DFT results

Compound & Symmetry & Functional & Result \\
\hline
HoAgTe2 & P-421m, #113 & r²SCAN+rVV10 & effective mass of holes in the a–b plane 0.49 mₑ; c-axis hole mass m_h,c 0.35 mₑ \\
CsCO2N4 & P-1 & DFT (r2SCAN) & m_h* (16° from b) 15 mₑ; hole eff. mass (3° from ab-plane normal) 21 mₑ; hole eff. mass (18° from bc-plane normal) 29 mₑ \\